Task: estimate the RPBE//rev-vdW-DF2 result for the reaction Al(EtCp)Cl* → Al(EtCp)* + Cl* on Al-terminated RuAl(100) (remark: this method puts whole depositions too far uphill).
Answer: reaction energy at infinite separation of the adsorbed species 0.10 eV

Task: estimate the r2SCAN ΔSCF on r2SCAN+rVV10 geometries result for a surface Ni atom (bonded to 5 Si, and to N of the adsorbate; 1.7 Å below the adsorbate-free surface's top heavy atom) beside reacted NO (split into N (on Ni and Si) and O (on Si)) on bare NiSi(010), in the setting Pnma, whose b is the shortest axis (coverage 0.89 per nm²) (remark: its lab check passed, but had no case like this; the thin slab distorts; the surface is metastable, as it has a lower form; its calibration, in a metal, may not carry over; other products may be lower).
Answer: binding energy Eb of the nickel 2p3/2 level with respect to the Fermi energy after calibration to one experimental line 853.24 eV

Q: What does r2SCAN+rVV10 give for a free-standing (100) film of 12 cation layers cut from polar orthorhombic (Pca21) Hf0.5Zr0.5O2 (polar axis c, Hf and Zr in alternate planes, bare) (remark: not checked against measurements)?
A: The cation sublattice layer spacing L7–L8 (L1 at the positive face of the polarization P) is 2.626 Å, the cation sublattice layer spacing L8–L9 (L1 at the positive face of the polarization P) is 2.628 Å, the cation sublattice layer spacing L9–L10 (L1 at the positive face of the polarization P) is 2.632 Å, the cation sublattice layer spacing L10–L11 (L1 at the positive face of the polarization P) is 2.644 Å and the cation sublattice layer spacing L11–L12 (L1 at the positive face of the polarization P) is 2.664 Å.

Task: estimate the a collision-limit estimate on PBE0-D3(BJ) result for the gas-phase reaction S(NMe2)2 → S(NMe2) + NMe2 (remark: not checked against measurements).
Answer: log10 of an upper bound on the high-pressure rate constant in s⁻¹ at 200 °C -1.1, log10 of an upper bound on the high-pressure rate constant in s⁻¹ at 300 °C 2.6 and log10 of an upper bound on the high-pressure rate constant in s⁻¹ at 400 °C 5.2

Q: What does ωB97M-V//r2SCAN+rVV10 give for TiCl₄/GaAs(100)-(2×2), As dimers with one H apiece (intact molecule, surface coverage 0.78 nm^-2) (remark: not checked against measurements)?
A: The adsorption energy (negative if bound) is -0.81 eV.

Q: What does ωB97M-V/SMD//B3LYP-D4 with 12 explicit outer waters give for the [Pd(C₃H₄N₂)(H₂O)₃]²⁺ complex in water (square planar, singlet, ligand bound by 1 ring N, protonated at ring N; ligand, in any protonation state: imidazole) (remark: a structure keeps a stray imaginary mode)?
A: The total IAO charge on the outer water molecules is 0.63 e.

Q: What does scalar-relativistic CCSD(T) give for a pair of neutral He and Os atoms in vacuum (lowest state found, head-on (180° c.m. scattering), c.m. energies) (remark: not checked against measurements; lacks spin-orbit coupling, which matters here)?
A: The closest-approach distance at 1 eV is 1.891 Å, the closest-approach distance at 3 eV is 1.376 Å, the closest-approach distance at 10 eV is 1.113 Å, the closest-approach distance at 30 eV is 0.896 Å and the closest-approach distance at 100 eV is 0.662 Å.

Task: estimate the ωB97X-D3(BJ) result for an intermediate of the gas-phase ligand exchange Ni(CH2CHCH2)Cp + BH3 → NiHCp + BH2CH2CHCH2 (singlet state, old and new bonds both present).
Answer: B–C separation for the bond created by the reaction 1.63 Å and B-C Mayer bond order (bond formed by the reaction) 0.99

Task: estimate the r²SCAN result for an In atom (bonded to 5 O at 2.05 to 2.36 Å) in In-Ga-Zn oxide (amorphous, 2:3:1 metal atomic ratio) (undefected host, quenched structure no. 1) (remark: such values missed their lab check, which had only other elements; a learned potential made the glass).
Answer: quadrupole coupling constant C_Q of ¹¹⁵In -258 MHz and EFG asymmetry parameter η 0.72

Task: estimate the LDA result for B1-phase Al₀.₇₅Sc₀.₂₅N with Gd occupying 4.17% of cation sites (no applied stress, one SQS realization with cell contents Al₃₄Sc₁₂Gd₂N₄₈) (remark: the same calculation in r2SCAN+rVV10 missed its lab check).
Answer: energy relative to the wurtzite phase 112.6 meV per formula unit

Task: estimate the r2SCAN+rVV10 result for monoclinic (P21/c) HfO2 with Gd on 3.12% of the cation sites and Ta on 3.12% of the cation sites (stress-free, one quasi-random Hf30GdTaO64 cell).
Answer: mean qB(Gd) 2.19 e, mean qB(Hf) 2.72 e, mean qB(Ta) 3.04 e and mean qB(O) -1.36 e

Task: estimate the LAK on r2SCAN geometries result for a Zn atom (bonded to 4 O; 3.19 Å from the defect) at interstitial H (charge -1; as H on metal; nearest metals In at 1.8 Å, In at 2.8 Å, Ga at 3.0 Å, Zn at 3.2 Å and In at 3.3 Å) in low-density a-InGaZnO₄ model with ρ = 5.24 g·cm⁻³ (remark: such values missed their lab check; a learned potential made the glass; usually not the lowest form at this charge; includes a lasting rearrangement of the glass).
Answer: zinc-67 quadrupolar coupling C_Q 31.2 MHz